Computed values

When I⁺ elimination from SbH2I⁺ in vacuum to yield SbH2 is calculated with ωB97M-V//ωB97X-D3(BJ) (remark: not checked against measurements), the dissociation energy at 0 K is 3.22 eV. When the gas-phase dissociation HfCl2(NMe2)2⁻ → HfCl2(NMe2) + NMe2⁻ is calculated with ωB97M-V//ωB97X-D3(BJ) (remark: not checked against measurements), the dissociation energy at 0 K is 3.78 eV. When the gas-phase dissociation SnMe2Br⁻ → SnMe2 + Br⁻ is calculated with ωB97M-V//ωB97X-D3(BJ) (remark: not checked against measurements), the dissociation energy at 0 K is 1.53 eV. We ran ωB97M-V//ωB97X-D3(BJ) on the gas-phase dissociation Hf(OiPr)⁺ → Hf + OiPr⁺ (rearranged) (remark: not checked against measurements; an atom's spin-orbit lowering may be too small) and found that its dissociation energy at 0 K is 4.87 eV. When the gas-phase dissociation BMe(OiPr)⁺ → B(OiPr) + CH3⁺ is calculated with ωB97M-V//ωB97X-D3(BJ) (remark: not checked against measurements), the dissociation energy at 0 K is 6.72 eV. We ran ωB97M-V//ωB97X-D3(BJ) on SnCl2(OH)⁻(g) → SnCl(OH)⁻(g) + Cl(g) (remark: not checked against measurements) and found that its dissociation energy at 0 K is 4.54 eV. We ran ωB97M-V//ωB97X-D3(BJ) on the gas-phase dissociation PMe2(SMe)⁺ → PMe2 + SMe⁺ (remark: not checked against measurements) and found that its dissociation energy at 0 K is 4.33 eV. We ran ωB97M-V//ωB97X-D3(BJ) on the gas-phase dissociation TeMe(SH)⁺ → TeMe + SH⁺ (remark: not checked against measurements) and found that its dissociation energy at 0 K is 4.60 eV. When the gas-phase dissociation Ta(OEt)4⁺ → Ta(OEt)3⁺ + OEt is calculated with ωB97M-V//ωB97X-D3(BJ) (remark: not checked against measurements; a structure keeps a stray imaginary mode), the dissociation energy at 0 K is 5.03 eV. We ran ωB97M-V//ωB97X-D3(BJ) on the gas-phase dissociation As(CF3)3⁺ → As(CF3)2 + CF3⁺ (remark: not checked against measurements) and found that its dissociation energy at 0 K is 1.10 eV. When AlH3(CO)⁻(g) → AlH2(CO)(g) + H⁻(g) is calculated with ωB97M-V//ωB97X-D3(BJ) (remark: not checked against measurements), the dissociation energy at 0 K is 3.13 eV. When gas-phase cleavage of the parent ion C2HCl3⁺ into the fragment ion CHClCCl⁺ and atomic Cl (parent molecule: trichloroethylene) is calculated with ωB97M-V//ωB97X-D3(BJ) (remark: not checked against measurements), the dissociation energy at 0 K is 3.19 eV. When the gas-phase dissociation ZnCl(Me-amd)⁻ → Zn(Me-amd) + Cl⁻ (Me-amd: N,N'-dimethylacetamidinato) is calculated with ωB97M-V//ωB97X-D3(BJ) (remark: not checked against measurements), the dissociation energy at 0 K is 1.20 eV. When the gas-phase reaction Fe(NO)⁻ → Fe + NO⁻ is calculated with ωB97M-V//ωB97X-D3(BJ) (remark: not checked against measurements; spin-contaminated), the dissociation energy at 0 K is 2.12 eV. We ran ωB97M-V//ωB97X-D3(BJ) on the gas-phase dissociation AlEt3⁺ → AlEt2 + C2H5⁺ (remark: not checked against measurements) and found that its dissociation energy at 0 K is 3.16 eV. When the gas-phase dissociation ZnEt2(PMe3)⁺ → ZnEt2⁺ + PMe3 is calculated with ωB97M-V//ωB97X-D3(BJ) (remark: not checked against measurements), the dissociation energy at 0 K is 1.78 eV.